Crystal	System	Functional	Remark	Result
Si3≡Si• dangling bond near the HfSiO4/Si(001) interface	0.6 Å into the Si from interface 1, the upper (001) face of Si against HfSiO4, total charge 0, reaction: Si• + H2 → Si-H + H	r²SCAN + transition-state theory with a kT/h prefactor	one path at one site in one model; the released atom ends up bonded, not free; the same calculation in HSE06 missed its lab check	log10 of the zero-point-corrected forward rate per second (at 125 °C) 1.6; log10 of the zero-point-corrected forward rate per second (at 400 °C) 6.4
Si DB backed by three O atoms near the Si0.75Ge0.25(001)/SiO2 interface, Si0.75Ge0.25 strained to Si	3.6 Å into the amorphous SiO2 from interface 2, total charge +1, reaction: Si-H + H on an anion → bare Si + H2	HISS + transition-state theory with a kT/h prefactor	one path at one site in one model; the same calculation in HSE06 missed its lab check	log10 of the zero-point-corrected forward rate per second (at 125 °C) 4.0; log10 of the zero-point-corrected forward rate per second (at 400 °C) 7.9; log10 of the zero-point-corrected reverse rate per second (at 125 °C) 7.3; log10 of the zero-point-corrected reverse rate per second (at 400 °C) 9.8
dangling bond on an N atom bonded to two Si atoms close to the interface of nitrided SiO2 with Si(001)	1.9 Å into the amorphous SiO2 from interface 2, total charge 0, reaction: N-H + H′2 → N-H′ + HH′	HSE06 + transition-state theory with a kT/h prefactor	one path at one site in one model; this method missed its lab check	log10 of the zero-point-corrected forward rate per second (at 125 °C) -32.4; log10 of the zero-point-corrected forward rate per second (at 400 °C) -13.6; log10 of the zero-point-corrected reverse rate per second (at 125 °C) -32.4; log10 of the zero-point-corrected reverse rate per second (at 400 °C) -13.7
regular In–O bond near the a-Al2O3/bixbyite In2O3(001) interface	0.6 Å into the bixbyite In2O3 from interface 2, total charge 0, reaction: In-O + H2 → In-H + H-O	HSE06 + transition-state theory with a kT/h prefactor	one path at one site in one model; not checked against measurements	log10 of the zero-point-corrected forward rate per second (at 125 °C) -3.3; log10 of the zero-point-corrected forward rate per second (at 400 °C) 3.6
C₃-back-bonded Si dangling bond near the polar-face interfaces of nitrided SiO2 with 4H-SiC	0.7 Å into the 4H-SiC from interface 1, the Si face, (0001), of 4H-SiC against nitrided SiO2, total charge 0, reaction: Si• + H2O → Si-OH + H	RPBE + transition-state theory with a kT/h prefactor	one path at one site in one model; the bonds that change differ from those named; not checked against measurements	log10 of the zero-point-corrected forward rate per second (at 125 °C) 5.4; log10 of the zero-point-corrected forward rate per second (at 400 °C) 8.7; log10 of the zero-point-corrected reverse rate per second (at 125 °C) 6.3; log10 of the zero-point-corrected reverse rate per second (at 400 °C) 9.2
AsGaIn≡As• centre near the interface of Al2O3 on As-terminated In0.5Ga0.5As(001)	1.3 Å into the In0.5Ga0.5As from interface 1, the upper As-terminated (001) face of In0.5Ga0.5As against Al2O3, total charge 0, reaction: As-H + H2O → As-OH + H2	HISS + transition-state theory with a kT/h prefactor	one path at one site in one model; an end point may not be fully relaxed; more than one step, with one saddle converged; not checked against measurements	log10 of the zero-point-corrected forward rate per second (at 125 °C) -9.1; log10 of the zero-point-corrected forward rate per second (at 400 °C) 0.1; log10 of the zero-point-corrected reverse rate per second (at 125 °C) -2.1; log10 of the zero-point-corrected reverse rate per second (at 400 °C) 4.3
V_O defect in the interface region of a-HfO2 on a-InGaZnO4	6.7 Å into the amorphous InGaZnO4 from interface 2, total charge +2, reaction: H in the O vacancy + H on a nearby anion → the vacancy + H2	HISS + transition-state theory with a kT/h prefactor	one path at one site in one model; the reactants have a lower arrangement; not checked against measurements	log10 of the zero-point-corrected forward rate per second (at 125 °C) -2.4; log10 of the zero-point-corrected forward rate per second (at 400 °C) 4.1
Si DB (back bonds: 2 Ge, 1 Si) near the HfO2/SiO2/Si0.75Ge0.25(001) interface (Si0.75Ge0.25 pseudomorphic to Si)	0.6 Å into the Si0.75Ge0.25 from interface 4, the lower (001) face of Si0.75Ge0.25 against SiO2, total charge 0, reaction: Si• + HCl → Si-Cl + H	HSE06 + transition-state theory with a kT/h prefactor	one path at one site in one model; a route with other bond changes is lower; the released atom ends up bonded, not free; not checked against measurements	log10 of the zero-point-corrected forward rate per second (at 125 °C) 7.9; log10 of the zero-point-corrected forward rate per second (at 400 °C) 10.2; log10 of the zero-point-corrected reverse rate per second (at 125 °C) 3.1; log10 of the zero-point-corrected reverse rate per second (at 400 °C) 7.4
threefold-coordinated N with a dangling bond (bonded to three Ga) near Si3N4/GaN interfaces on polar GaN faces	0.8 Å into the GaN from interface 2, the N face, (000-1), of GaN against Si3N4, total charge +1, reaction: N-H + H on an anion → bare N + H2	HSE06 + transition-state theory with a kT/h prefactor	one path at one site in one model; more than one step, with one saddle converged; a lower spin state wasn't relaxed; not checked against measurements	log10 of the zero-point-corrected forward rate per second (at 125 °C) -59.4; log10 of the zero-point-corrected forward rate per second (at 400 °C) -29.6
normal In-O bond near the interface of a-HfO2 on a-In3GaZn2O8	2.3 Å into the amorphous In3GaZn2O8 from interface 1, total charge 0, reaction: among the atoms of In-O + HF, a step that breaks O-H and forms O-H	HISS + transition-state theory with a kT/h prefactor	one path at one site in one model; a more direct path may be much lower; not checked against measurements	log10 of the zero-point-corrected forward rate per second (at 125 °C) -6.7; log10 of the zero-point-corrected forward rate per second (at 400 °C) 1.5; log10 of the zero-point-corrected reverse rate per second (at 125 °C) -0.6; log10 of the zero-point-corrected reverse rate per second (at 400 °C) 5.1